Simulation summary

Formula, Symmetry, Theory, Formation energy [eV/atom]
Zn2HgSeTe2, P3m1, GGA-PBEsol, -0.3
CaZn2O3, C2, GGA-PBE, -2.0